Computed values

Crystal & Space group & System & Method & Remark & Result \\
\hline
Ag4Cu & P4/mmm & (110) surface, 8.1 Å film & r²SCAN & doubtful & density of states within about 0.2 eV of the Fermi level 0.258 states/eV per atom \\
LuB12 & Fm-3m & (001) surface, 11.1 Å film & rev-vdW-DF2 & - & density of states within about 0.2 eV of the Fermi level 0.174 states/eV per atom \\
Ta5Pd & P4/mmm & (110) surface, 4.6 Å film & PBEsol & - & density of states within about 0.2 eV of the Fermi level 1.215 states/eV per atom \\
SrRh$_{2}$Ga$_{2}$(100) surface & I4/mmm & 8.6 Å film & LDA & - & density of states within about 0.2 eV of the Fermi level 0.455 states/eV per atom \\
Pt$_{2}$NiAl$_{4}$ & R$\bar{3}$m & - & LDA & - & density of states within about 0.2 eV of the Fermi level 0.398 states/eV per atom \\
Cu3Al4 & R-3m & - & r²SCAN & - & density of states within about 0.2 eV of the Fermi level 0.309 states/eV per atom \\
CrCuAl & P4/nmm & (101) surface, 8.3 Å film & HSE06 & - & density of states within about 0.2 eV of the Fermi level 0.428 states/eV per atom \\
Ag$_{2}$Cu$_{7}$(110) surface & I4/mmm & 5.8 Å film & LDA & - & density of states within about 0.2 eV of the Fermi level 0.289 states/eV per atom \\
Sc$_{3}$GeN & P4/mbm & - & r2SCAN-L & - & density of states within about 0.2 eV of the Fermi level 0.854 states/eV per atom \\
titanium aluminide (TiAl) & Pmma & (010) surface plane, 13.5 Å film & r2SCAN+D3(BJ)-ATM & - & density of states within about 0.2 eV of the Fermi level 0.972 states/eV per atom \\
Y8C4Bi & C2/m & (110) surface, 3.5 Å film & r²SCAN & - & density of states within about 0.2 eV of the Fermi level 0.686 states/eV per atom \\
Hf$_{2}$ZrTiN$_{4}$(010) surface & C2/m & 7.9 Å film & LDA & - & density of states within about 0.2 eV of the Fermi level 0.528 states/eV per atom \\
Y$_{5}$Sn$_{3}$(101) surface & I4/mcm & 8.1 Å film & r²SCAN & - & density of states within about 0.2 eV of the Fermi level 0.961 states/eV per atom \\
Ag$_{7}$Cu$_{2}$(100) surface & P$\bar{1}$ & 4.8 Å film & HSE06 & doubtful: a label or description may not fit the structure that was computed & density of states within about 0.2 eV of the Fermi level 0.263 states/eV per atom \\
L12 CrPt$_{3}$(311) surface & Pm$\bar{3}$m & 3.5 Å film & r²SCAN & - & density of states within about 0.2 eV of the Fermi level 1.002 states/eV per atom; spin polarisation near the Fermi level 43.84 %; largest spin moment on one atom 3.550 μB \\
Hf$_{2}$InN & R3m & - & TASK & - & density of states within about 0.2 eV of the Fermi level 0.325 states/eV per atom; mean Fermi velocity 5.573 10⁵ m/s \\